DFT results

Formula & Space group & Theory & Compression modulus [GPa] \\
\hline
AlCdHgAgS$_{4}$ & I$\bar{4}$ & r²SCAN+rVV10 & 67 \\